Computed values

compound  case  theory  remark  shortest bond from adsorbate P to surface Nb [Å]
PH$_{3}$ adsorbed on the clean Nb(110) surface  not dissociated, surface concentration 0.81E14 cm-2  vdW-DF2  partly dissociated, with a bond stretched by over 18%; at best metastable, as a reacted form is lower in r2SCAN+rVV10  2.54